HSE06 hybrid DFT run on Ca4Sn2S3O5 [Pm] finished: minimum first-shell coordination distance d_min of Ca = 2.249 Å, longest center-to-vertex distance in the Ca coordination polyhedron = 2.781 Å
PET-OMAD-S (machine-learned potential) run on As1 Ga2 In2 P3 [Cmm2, no. 35], P1-type ordering finished: energy per atom referenced to the Cmm2 atomic arrangement = -0.243 meV/atom
HSE06 hybrid DFT run on Ga4 Ni3 Sr2 Zn1 [P-4m2, no. 115] (remark: doubtful: it relaxed to a cell whose proportions differ from the given one's by over 8%) finished: atomic volume = 18 Å^3/atom
DD-RSH-CAM run on C10H10Cl2HgN6O2 [P-1, no. 2], under 6 GPa pressure finished: calculated direct gap E_g,dir = 4.452 eV
PBEsol+DMFT run on Ba1 Mg1 Ni5 P2 [P4/mmm, no. 123], +0.5% [110] uniaxial strain finished: calculated bandgap energy = 0.0 eV
PET-OMAD-S (machine-learned potential) run on Au4 Pd1 [Immm, no. 71] finished: atomic volume = 16 Å^3/atom
HSE06 hybrid DFT run on H1 K1 O3 S1 [P-1, no. 2] finished: calculated direct gap E_g,dir = 6.537 eV
DFT (PBEsol) run on Cu2ZnPbS4 [P-42m] finished: formation energy = -0.4 eV/atom
rev-vdW-DF2 run on Hf2 Se10 Sn2 Zr1 [P-3m1, no. 164], ε_biax = +1% in the (0001) plane finished: calculated bandgap energy = 0.3 eV
optB88-vdW run on C12H20CoN2O12 [C2/m], at 0.5 GPa finished: largest on-site spin moment = 2.658 μB
SevenNet-l3i5+D3(BJ) (machine-learned potential) run on Br1 Li1 O2 [P42/ncm, no. 138] (remark: without LO-TO splitting) finished: highest-frequency Γ mode without LO–TO splitting = 656 cm-1
r2SCAN meta-GGA run on Cd2 Cu4 Ge1 S8 Si1 [Amm2, no. 38] finished: calculated bandgap energy = 1.0 eV
WC run on Fe3 Si2 W1 [P4/mmm, no. 123], under 6 GPa pressure finished: calculated bandgap energy = 0.0 eV
mBJ run on double perovskite strontium aluminum tantalate, ε_biax = +1.5% in the (110) plane finished: electron effective mass m* = 1.02 mₑ
DFT (PBEsol) run on Al1 Cu1 O1 Te1 [P4/nmm, no. 129] finished: lowest optical-branch frequency at the BZ center (negative for an imaginary mode) = -33.06 cm-1
r2SCAN meta-GGA run on Co1 Ir1 Si1 [P63/mmc, no. 194] finished: DOS near E_F (about ±0.2 eV) = 0.617 states/eV per atom
r2SCAN meta-GGA run on As1 Lu2 Te1 [P-6m2, no. 187] finished: volumetric mass density = 9.079 g/cc, average distance from each atom to its closest neighbor = 2.894 Å, a = 4.085 Å, c = 27.97 Å
r²SCAN+D3(BJ) run on S2 Se4 W1 Zr2 [P3m1, no. 156] finished: volumetric mass density = 5.918 g/cc, average distance from each atom to its closest neighbor = 2.603 Å, a = 3.497 Å, c = 19.77 Å, ⟨d_NN⟩ (Zr site, 6-fold coordination) = 2.658 Å
mBEEF run on Hf4S4Se3Te [P3m1] finished: DOS near E_F (about ±0.4 eV) = 0.192 states/eV per atom
mBEEF run on Hf1 N1 Ti2 [Cmmm, no. 65] finished: atomic volume = 15 Å^3/atom
MS1 run on Cr1 La2 P4 Ru3 [P-4m2, no. 115] finished: DOS near E_F (about ±0.2 eV) = 0.523 states/eV per atom, spin polarization ratio near the Fermi energy = -4.92 %, largest on-site spin moment = 3.172 μB
DFT (PBEsol) run on GdScO3 (gadolinium scandate) [P63/mmc, no. 194] finished: largest on-site spin moment = 6.768 μB
BEEF-vdW run on La2Mg5Si3 [P4mm] finished: atomic volume = 23 Å^3/atom
LDA+U run on CdO [Fm-3m] finished: elastic stiffness c44 = 47.25 GPa, VRH Poisson's ratio = 0.358, polycrystalline P-wave velocity = 5.235 km s⁻¹, shear sound speed (polycrystalline) = 2.461 km s⁻¹, θ_D from elastic constants = 354.3 K [measured: Debye temperature 255 K (NaCl type, 298 K, diffraction, X-ray Debye-Waller factors)]
BEEF-vdW run on H1 K1 Na1 P1 [P3m1, no. 156], +3% [11-20] uniaxial strain finished: hole effective mass (harmonic mean over directions) = 1.190 mₑ, elastic strain energy = 2.178 meV/atom, axial stress under uniaxial loading (tensile positive) = 1.017 GPa
DFT-LDA run on monoclinic benzene (C6H6), under 2 GPa pressure finished: electron effective mass m* = 1.00 mₑ
HSE06 hybrid DFT run on spinel ZnGa2O4 [Fd-3m], +0.8% uniaxial strain along [001] (remark: doubtful) finished: hole effective mass (harmonic mean over directions) = 1.484 mₑ
PBEsol+DMFT run on ε-cobalt [P4132, no. 213], ε_biax = -2.4% in the (001) plane finished: long-time d-shell moment in the paramagnet (maximum over sites) = 0.753 μB, largest instantaneous d-electron local moment = 1.610 μB, quasiparticle mass enhancement 1/Z = 2.054
mBEEF run on Sc2MnRh3 [P-3m1] finished: DOS near E_F (about ±0.2 eV) = 0.300 states/eV per atom, spin polarization ratio near the Fermi energy = -4.35 %, largest on-site spin moment = 4.135 μB
r2SCAN meta-GGA run on Sr2CdPBi [P4/mmm] finished: atomic volume = 33 Å^3/atom
DFT-LDA run on CeFeSi2 [Cmcm] finished: DOS near E_F (about ±0.2 eV) = 1.201 states/eV per atom
r2SCAN meta-GGA run on Ti7Bi [I4/mmm], -1.5% biaxial strain in the (110) plane finished: calculated bandgap energy = 0.0 eV